Within PBE+D3(BJ), Bi on the Pt site (site 2 of 3) in Pt3Se4Te2 (P3m1) (on 1 of 12 sublattice sites) is found to have an a of 3.894 Å, a c-axis lattice parameter of 14.87 Å, a doped-site bond distance d_avg, averaged over the 6 nearest neighbours of 2.893 Å and a change in average atomic volume of 2.760 %.
Within GGA-PBEsol, Ta2NbSi6 (C222) is found to have an a of 4.769 Å, a cell length b of 8.263 Å and a c-axis lattice parameter of 6.566 Å.
In the lab, ZnSe (P63mc) shows a = 3.98, c = 6.53 Å (wurtzite). wurtzite ZnSe (P6_3mc) was studied in GGA-PBE, where its a equals 4.050 Å and its c-axis lattice parameter equals 6.652 Å.
Sn on the Sb site (site 1 of 3) in a sheet of BiSb3Se6 (on 1 of 6 sublattice sites) was studied in r²SCAN, where its a equals 4.062 Å, its cell length b equals 7.080 Å, its height difference Δz between the highest and lowest atoms equals 6.960 Å, its doped-site bond distance d_avg, averaged over the 6 nearest neighbours equals 2.885 Å and its ΔA_atom/A_atom equals -0.081 %.
N substituting for O (3-fold site) in K3NbO8 (I-42m) (1 in 16) was studied in r²SCAN, where its a equals 6.836 Å, its c-axis lattice parameter equals 7.798 Å, its avg. dopant–NN distance equals 1.365 Å and its change in average atomic volume equals 1.193 %.
Within DFT-LDA, Sn on the Ga site (next to 4 P) in ordered GaP0.75As0.25 (Pmm2) (x_Sn = 6.25%) is found to have an a of 3.888 Å, a cell length b of 7.746 Å, a c-axis lattice parameter of 5.475 Å, a doped-site bond distance d_avg, averaged over the 4 nearest neighbours of 2.519 Å and a change in average atomic volume of 1.986 %.
Within GGA-PBE, La substituting for Zr in Mg2Zr3O8 (P63mc) (1 in 6) is found to have an a of 6.547 Å, a c-axis lattice parameter of 9.228 Å, a doped-site bond distance d_avg, averaged over the 6 nearest neighbours of 2.384 Å and a change in average atomic volume of 0.876 %.
Within PBE+D3(BJ), In on the Ti site in 1T-TiSe2 (on 1 of 9 sublattice sites) is found to have an a of 3.537 Å, a c-axis lattice parameter of 5.839 Å, a doped-site bond distance d_avg, averaged over the 6 nearest neighbours of 2.702 Å and a change in average atomic volume of 3.177 %.
Zn5S2Se2Te (Imm2) was studied in r²SCAN, where its a equals 4.004 Å, its cell length b equals 4.005 Å, its c-axis lattice parameter equals 28.05 Å, its mass per unit volume equals 4.995 g/cm^3, its average nearest-neighbor distance ⟨dNN⟩ equals 2.425 Å and its shortest interatomic distance d_min equals 2.367 Å.
GeTiO4 (F-43m) was studied in GGA-PBEsol, where its a equals 8.161 Å.
Within GGA-PBEsol, Cd on the Zn site in MoSi2-type ZnTi2 (on 1 of 9 sublattice sites) is found to have an a of 2.970 Å, a c-axis lattice parameter of 10.81 Å, a doped-site bond distance d_avg, averaged over the 12 nearest neighbours of 2.857 Å and a change in average atomic volume of 1.534 %.
Within GGA-PBE, Si on the Ge site in BeGeAs2 (R3m) (on 1 of 7 sublattice sites) is found to have an a of 3.859 Å, a c-axis lattice parameter of 18.86 Å, a doped-site bond distance d_avg, averaged over the 4 nearest neighbours of 2.406 Å and a change in average atomic volume of -0.714 %.